First-principles data

orthorhombic AgInTeSe (space group #24) | r2SCAN+rVV10 | B_0 48 GPa
tetragonal Cu3Hg4Ga (space group #123) | r²SCAN | formation energy from the elements 0.15 eV atom⁻¹
cubic Gd2Hf2O7 (space group #227) | r²SCAN | computed E_gap 3.96 eV
cubic Y3Os3Ga8 (space group #221) | r²SCAN | formation energy from the elements -0.49 eV atom⁻¹